First-principles data

## RhAl (Pm-3m), F trapped at a vacancy of Al, F next to 8 Rh and 6 Al
r2SCAN+rVV10 on rescaled r2SCAN geometries results
remark: not checked against measurements
binding energy of interstitial fluorine to the vacancy excluding ZPE (positive for attraction): 1.61 eV
vacancy trap binding energy for the fluorine interstitial (attraction positive, r2SCAN ZPVE included): 1.65 eV

## Mo3Al (#223), bound F–vacancy pair, with the vacancy on the Mo site,, F adjacent to 1 Al and 2 Mo
r2SCAN+rVV10 on rescaled r2SCAN geometries results
remark: not checked against measurements
binding energy of interstitial fluorine to the vacancy excluding ZPE (positive for attraction): 3.19 eV
vacancy trap binding energy for the fluorine interstitial (attraction positive, r2SCAN ZPVE included): 3.23 eV

## TiSi2 (#70), bound F–vacancy pair, with the vacancy on the Ti site,, F adjacent to 1 Si and 1 Ti
r2SCAN+rVV10 on rescaled r2SCAN geometries results
remark: not checked against measurements
binding energy of interstitial fluorine to the vacancy excluding ZPE (positive for attraction): 1.83 eV
vacancy trap binding energy for the fluorine interstitial (attraction positive, r2SCAN ZPVE included): 1.83 eV

## TiAl (#123), bound F–vacancy pair, with the vacancy on the Ti site,, 4-fold Ti-coordinated F, one Al atom transferred from the Al to the Ti sublattice
RPBE on rescaled r2SCAN geometries results
remark: not checked against measurements; run without spin, though r2SCAN would give the crystal moments
binding energy of interstitial fluorine to the vacancy excluding ZPE (positive for attraction): 1.09 eV
vacancy trap binding energy for the fluorine interstitial (attraction positive, r2SCAN ZPVE included): 1.10 eV

## Cu (#225), F–vacancy complex, nearest neighbors of F: 12 Cu
r2SCAN results
remark: not checked against measurements; it has a very soft mode at the vacancy, so its vibrations are rough
vacancy trapping energy of interstitial fluorine with zero-point correction (positive when trapping is favorable): 2.12 eV

## Ti2N (#136), bound F–vacancy pair, with the vacancy on the Ti site,, F adjacent to 5 Ti and 2 N
RPBE on rescaled r2SCAN geometries results
remark: not checked against measurements
binding energy of interstitial fluorine to the vacancy excluding ZPE (positive for attraction): 1.33 eV
vacancy trap binding energy for the fluorine interstitial (attraction positive, r2SCAN ZPVE included): 1.33 eV

## TiN (#225), bound F–vacancy pair, with the vacancy on the Ti site,, F adjacent to 3 Ti and 4 N
r2SCAN+rVV10 on rescaled r2SCAN geometries results
remark: not checked against measurements
binding energy of interstitial fluorine to the vacancy excluding ZPE (positive for attraction): 2.02 eV
vacancy trap binding energy for the fluorine interstitial (attraction positive, r2SCAN ZPVE included): 2.04 eV

## NbAl3 (I4/mmm), F trapped at a vacancy of Al, the lowest of the inequivalent Al sites, F next to 1 Al and 2 Nb
RPBE on rescaled r2SCAN geometries results
remark: not checked against measurements
binding energy of interstitial fluorine to the vacancy excluding ZPE (positive for attraction): 1.46 eV
vacancy trap binding energy for the fluorine interstitial (attraction positive, r2SCAN ZPVE included): 1.47 eV